Simulation summary

Q: What does detailed balance with unit sticking on rev-vdW-DF2 give for adsorbed AlHCl2 on Al-terminated θ-CuAl2(001) (remark: this method missed its lab check on binding energies)?
A: The log10 of the desorption rate constant in s⁻¹ (200 °C) is -0.7, the log10 of the desorption rate constant in s⁻¹ (300 °C) is 2.3 and the log10 of the desorption rate constant in s⁻¹ (400 °C) is 4.4.

Task: estimate the LAK on r2SCAN geometries result for an O atom (bonded to 1 In, 1 Ga and 1 Zn; 2.78 Å from the defect) at interstitial H (charge -1; as a hydroxyl; nearest metals Zn at 2.3 Å, Ga at 2.3 Å, Zn at 2.6 Å, Zn at 2.7 Å and In at 2.7 Å) in amorphous In-Ga-Zn-O (In:Ga:Zn = 4:2:3) (remark: such values missed their lab check; a learned potential made the glass; metals trap two of the electrons, and in HSE06 such forms are almost never as stable as charge +1).
Answer: quadrupole coupling C_Q of ¹⁷O 4.48 MHz

Task: estimate the HSE06 result for ZrO2:(Sc,V) in the polar Pca2₁ phase, on 9.38% and 9.38% of cation sites respectively (0 GPa, Zr26Sc3V3O64 quasirandom supercell, single configuration, single domain, 1-axis on the long axis, 3-axis on the polarization vector as defined from cubic fluorite) (remark: not checked against measurements).
Answer: elastic constant C44 70 GPa, elastic constant C55 34 GPa and elastic constant C66 46 GPa

Task: estimate the HSE06-D3(BJ)//r2SCAN+rVV10 result for the reaction HfCl4 → HfCl3* + Cl* at a full inhibitor layer of iodoethane (bound by EtI → C2H5* + I*; 1.7 per nm²) on non-crystalline HfO2 with 6.7 surface OH groups per square nanometer (surface cell area 1.19 nm²) (remark: not checked against measurements; one patch of a glass that a learned potential made).
Answer: transition-state energy (relative to the separated reactants) -0.93 eV, activation barrier (from the adsorbed state) 0.98 eV, shift of the transition-state energy by the inhibitor (inhibited less uninhibited surface, each at its best site) 1.44 eV and reaction energy (from the separated reactants to the adsorbed products) -1.39 eV

Task: estimate the r2SCAN+rVV10 on r2SCAN geometries result for interstitial Sc in a-SiCN:H with 39 at.% H (EF halfway between the valence and conduction band edges) (remark: not checked against measurements; the glass is a bond-switching model).
Answer: most stable charge state 1 e

Task: estimate the HSE06 on r2SCAN geometries result for an In atom (bonded to 6 O; 2.59 Å from the defect) at an O vacancy holding two H (charge +2; as one H on metal and a hydroxyl; the missing O was bonded to 2 Ga and 2 Zn; nearest metals Ga at 1.8 Å, Ga at 1.9 Å, Zn at 2.6 Å, Zn at 3.4 Å and Zn at 3.6 Å) in a-InGaZnO4 at a low density of 5.24 g/cm³ (remark: such values missed their lab check, which had only other elements; a learned potential made the glass; includes a lasting rearrangement of the glass; the sign means little, as η is near 1).
Answer: quadrupole coupling C_Q of ¹¹⁵In 145 MHz

Task: estimate the LAK on r2SCAN geometries result for a Ga atom (bonded to 4 O; 2.85 Å from the defect) at interstitial H (charge -1; as a hydroxyl; nearest metals In at 2.6 Å, In at 2.7 Å, In at 2.7 Å, Zn at 2.8 Å and Ga at 2.9 Å) in amorphous In-Ga-Zn-O (In:Ga:Zn = 5:1:6) (remark: such values missed their lab check; a learned potential made the glass; metals trap two of the electrons, and in HSE06 such forms are almost never as stable as charge +1; includes a lasting rearrangement of the glass).
Answer: quadrupole coupling C_Q of ⁷¹Ga 22.5 MHz

Task: estimate the transition-state theory on optB88-vdW//r2SCAN+rVV10 result for the reaction [C11H19O2]* + Hf(NMe2)4 → NMe2* + [C11H19O2]Hf(NMe2)3* (Hf(NMe2)4 = tetrakis(dimethylamido)hafnium) at a full inhibitor layer of 2,2,6,6-tetramethyl-3,5-heptanedione (enol) (bound by Hthd → C11H19O2* + ½ H2; 1.3 per nm²) on pristine Cu(111) (1.48 nm² supercell, gas pressure 10 Pa) (remark: not checked against measurements; a product has no bond to the surface, and might desorb; an unconfirmed saddle; the product can fall back, so it assumes a further step that takes 1 s; with estimated vibrations).
Answer: log10 of the net rate per site in s⁻¹, ignoring competing reactions (150 °C) 4.1, log10 of the net rate per site in s⁻¹, ignoring competing reactions (250 °C) 2.9 and log10 of the net rate per site in s⁻¹, ignoring competing reactions (350 °C) -0.5

Q: What does CCSD(T)//ωB97X-D3(BJ) give for gaseous SiI3 (name: triiodosilyl radical)?
A: The adiabatic ionization energy is 7.20 eV.

Q: What does r²SCAN give for an O atom (bonded to 2 In and 1 Zn; 3.52 Å from the defect) at interstitial H (charge +1; as a hydroxyl; nearest metals Zn at 2.3 Å, Ga at 2.4 Å, Zn at 2.9 Å, Zn at 3.0 Å and In at 3.0 Å) in amorphous In-Ga-Zn oxide (In:Ga:Zn = 2:1:1) (remark: not checked against measurements; a learned potential made the glass; the structure isn't a minimum in HSE06; without the cell's charged background, about 0.2 eV higher per unit of positive charge; with the core hole its sign may differ)?
A: The initial-state O 1s binding-energy shift (relative to its element's mean in the defect-free film) is -0.20 eV and the initial-state O 1s binding-energy shift (relative to the same atom without the defect) is 0.16 eV.

Task: estimate the HSE06 band edges on the r2SCAN+rVV10 line-up result for a wurtzite-type Al0.67Sc0.33N(0001) capacitor with Al-terminated RhAl(001) electrodes at zero bias (single-domain ordered alloy film of 8 cation planes, less abundant cation in zigzag chains, atomically sharp contacts to CsCl-type RhAl strained to the film) (remark: this method missed its lab check; the electrode is strained by up to 5.3%).
Answer: electron barrier (interface that the polarization points away from) 0.76 eV, electron barrier (interface that the polarization points toward) 1.88 eV, hole barrier (interface that the polarization points away from) 3.59 eV and hole barrier (interface that the polarization points toward) 2.47 eV

Task: estimate the HSE06 result for Ge-doped wurtzite AlN with Ge on 12.5% of cation sites and charge-compensating vacancies on 4.17% of cation sites (zero stress, one Al40Ge6N48 special quasirandom structure (SQS)) (remark: the same calculation in r2SCAN+rVV10 missed its lab check).
Answer: optical permittivity perpendicular to c 4.25 and optical permittivity along c 4.41

Q: What does PBE0-D3(BJ)//ωB97X-D3(BJ) give for the process MoH6(g) + e⁻ → MoH5⁺(g, rearranged) + H(g) + 2e⁻ (remark: not checked against measurements)?
A: The thermochemical threshold energy at 0 K is 9.93 eV.

Q: What does PBE0-D3(BJ)//ωB97X-D3(BJ) give for gaseous CaI (name: calcium monoiodide) (remark: not checked against measurements)?
A: The vertical ionization energy is 5.97 eV, the adiabatic ionization energy is 5.98 eV and the adiabatic electron affinity is 1.27 eV.

Task: estimate the PBEsol on rescaled r2SCAN geometries result for a freestanding [100]-oriented nanowire, 1.01 nm in diameter, of W (wolfram) [#229] (16 atoms per unit cell) (remark: this method missed its lab check on elements' work functions).
Answer: work function 4.22 eV

Task: estimate the r²SCAN result for an O atom (bonded to 2 In, 1 Ga and 1 Zn at 1.87 to 2.19 Å) in amorphous In-Ga-Zn-O (In:Ga:Zn = 1:3:6) (quenched, defect-free, sample ID 3) (remark: such values missed their lab check; a learned potential made the glass).
Answer: quadrupole coupling C_Q of ¹⁷O -4.06 MHz and field-gradient asymmetry η 0.17